First-principles data

Q: What does DFT-r2SCAN give for Zr2Ru5AlSi2 (space group P4/mbm) (remark: metallic, and in good metals electrons carry most of the heat)?
A: The bulk over shear modulus is 1.97, the longitudinal sound speed is 6.50 km/s, the transverse sound speed is 3.58 km/s, the mean sound speed is 3.99 km/s, the Debye temperature is 481 K and the minimum lattice thermal conductivity is 1.3 W/(m K).

Q: What does r2SCAN+rVV10 give for CsCl-type BiTh?
A: The permittivity at 633 nm (ε1) is 18 and the permittivity at 633 nm (ε2) is 19.